1. a free-standing (112) film of 8 cation layers cut from tetragonal (P42/nmc) Hf0.5Zr0.5O2, indexed on a 3.6 × 3.6 × 5.2 Å cell, Hf and Zr in alternate planes, with 2 H2O taken up on each face per 37 Å² cell: LDA on r2SCAN+rVV10 geometries (remark: the same calculation in r2SCAN+rVV10 missed its lab check; it may have no barrier to the lower form; rough, as the bare film leaves this phase; only metastable) adsorption energy per H2O relative to the bare film (negative if favorable) -1.806 eV
2. slab model of the orthorhombic Pca21 HfO2 (011) surface (free-standing, 8 cation layers), 1 by 2 cell, polar axis c, positive face takes up 3 OH⁻ and negative face an equal number of H⁺ per 74 Å² cell: PBEsol on r2SCAN+rVV10 geometries (remark: not checked against measurements; includes the effect of the field from its faces' net charge; it may have no barrier to the lower form; rough, as the bare film leaves this phase; only metastable) total-energy change per pair of compensating surface charges, relative to the bare film, with H2O consumed (negative if favored) -0.941 eV